Computed values

With PBEsol, we obtain for Ta2TiC3 (P-3m1) a DOS within ~0.4 eV of EF of 0.315 states/eV per atom.
With PBEsol, we obtain for tetragonal InGaTe2 (P4/mmm) a DOS within ~0.4 eV of EF of 0.398 states/eV per atom.
With PBEsol, we obtain for orthorhombic TiNbSi4 (F222) a DOS within ~0.4 eV of EF of 0.276 states/eV per atom.
Calculations on the Hg_Al defect (site 1 of 2) in tetragonal NbNiAl2 (I-4m2) (substituted fraction x = 1/18) with r²SCAN yield a DOS within ~0.4 eV of EF of 0.773 states/eV per atom.
Calculations on the Ir_Pt defect in C1b MnPtSn (25% Ir substitution) with LDA yield a DOS within ~0.4 eV of EF of 0.666 states/eV per atom, a spin polarisation in the vicinity of the Fermi level of -10.43 %, a total spin moment per cell of 13.36 μ_B and a largest on-site spin moment of 3.324 μ_B.
With PBEsol, we obtain for rhombohedral TiBiFe2O6 (R3) (remark: not the ground state; doubtful) a DOS within ~0.4 eV of EF of 0.469 states/eV per atom and a spin polarisation in the vicinity of the Fermi level of -81.19 %.
With r²SCAN, we obtain for the Ga_Zn defect in rhombohedral ZnSiAs2 (R3m) (substituted fraction x = 1/7) a DOS within ~0.4 eV of EF of 0.145 states/eV per atom.
With r²SCAN, we obtain for the In_Ge defect in rhombohedral GeSb2Te4 (R-3m) (substituted fraction x = 1/4) a DOS within ~0.4 eV of EF of 0.428 states/eV per atom.
Calculations on the Li_Au defect in beta-Ti3Au (substituted fraction x = 1/8) with LDA yield a DOS within ~0.4 eV of EF of 1.209 states/eV per atom.
With PBEsol, we obtain for the Pb_In defect in rhombohedral InGaSbAs (R3m) (substituted fraction x = 1/7) (remark: doubtful) a DOS within ~0.4 eV of EF of 0.201 states/eV per atom.
With LDA, we obtain for the Ta_Zr defect in trigonal ZrPtS2Se2 (P3m1) (substituted fraction x = 1/4) a DOS within ~0.4 eV of EF of 0.221 states/eV per atom.
Calculations on the neutral V_Al defect (6-fold site) in trigonal Cu2Al3 (P-3m1) (45-atom supercell) with PBE yield a DOS within ~0.4 eV of EF of 0.275 states/eV per atom.
With rev-vdW-DF2, we obtain for the Ta_Mo defect (site 2 of 2) in trigonal W3Mo2C2P3 (P3m1) (16.7% Ta substitution) a DOS within ~0.4 eV of EF of 0.349 states/eV per atom.
Calculations on orthorhombic PtPd3Ni2Si3 (Amm2) with PBE yield a DOS within ~0.4 eV of EF of 0.232 states/eV per atom.
Calculations on the Co_Ni defect (site 5 of 8) in monoclinic Ni8GeSi3 (Pm) (substituted fraction x = 1/16) with r2SCAN+rVV10 yield a DOS within ~0.4 eV of EF of 0.414 states/eV per atom.
Calculations on a neutral H interstitial in Hf (Fm-3m) (27-atom cell) with LDA yield a DOS within ~0.4 eV of EF of 1.354 states/eV per atom.
Calculations on the P_Se defect in cubic PdSe2 (Pa-3) (substituted fraction x = 1/16) with BLYP yield a DOS within ~0.4 eV of EF of 0.547 states/eV per atom.
Calculations on the Sc_Zr defect (site 2 of 2) in monoclinic Zr3MoC4 (C2/m) (8.33% Sc substitution) with PBE yield a DOS within ~0.4 eV of EF of 0.319 states/eV per atom.
With PBEsol, we obtain for the neutral O_i defect in orthorhombic YbSi (Cmcm) (32-atom supercell) a DOS within ~0.4 eV of EF of 0.340 states/eV per atom.
With PBEsol, we obtain for cubic Laves phase HfFe2 a DOS within ~0.4 eV of EF of 0.751 states/eV per atom, a spin polarisation in the vicinity of the Fermi level of -7.16 % and a largest on-site spin moment of 1.864 μ_B.
With PBEsol, we obtain for orthorhombic AgPb4 (Ccce) a DOS within ~0.4 eV of EF of 0.474 states/eV per atom.
With LDA, we obtain for rhombohedral Rh3Pb2Se2 (R-3m) a DOS within ~0.4 eV of EF of 0.503 states/eV per atom.
With PBEsol, we obtain for monoclinic NiCdSb4 (P21/c) a DOS within ~0.4 eV of EF of 0.552 states/eV per atom.
Calculations on the neutral V_Te defect in tetragonal CuBiOTe (P4/nmm) (32-atom supercell) with PBE yield a DOS within ~0.4 eV of EF of 0.149 states/eV per atom.
Calculations on orthorhombic Sc2ZrAs2Se2 (Pmmm) (+4.5% biaxial strain in the (010) plane, {001} in the parent tetragonal cell) with r²SCAN yield a DOS within ~0.4 eV of EF of 0.384 states/eV per atom.
With WC, we obtain for hexagonal TaNb2N3 (P-6m2) a DOS within ~0.4 eV of EF of 0.108 states/eV per atom.
With PBE+D3(BJ), we obtain for the Cl_Se defect (next to 3 Nb) in hexagonal NbWSe4 (P-6m2) (substituted fraction x = 1/16) a DOS within ~0.4 eV of EF of 0.303 states/eV per atom.
Calculations on orthorhombic HfZr2N3 (Immm) with optB88-vdW yield a DOS within ~0.4 eV of EF of 0.319 states/eV per atom.
With PBE, we obtain for cubic ReNi2In (Fm-3m) a DOS within ~0.4 eV of EF of 1.131 states/eV per atom, a spin polarisation in the vicinity of the Fermi level of 6.51 % and a largest on-site spin moment of 1.085 μ_B.
Calculations on rhombohedral Sn2CGe (R3m) with PBE yield a DOS within ~0.4 eV of EF of 0.209 states/eV per atom.
With PBEsol, we obtain for a neutral Hf vacancy in TiHfCN (R3m) (28-atom cell) a DOS within ~0.4 eV of EF of 0.206 states/eV per atom.
With LDA, we obtain for a neutral W vacancy in NbWS3Te (P3m1) (24-atom cell) a DOS within ~0.4 eV of EF of 0.818 states/eV per atom.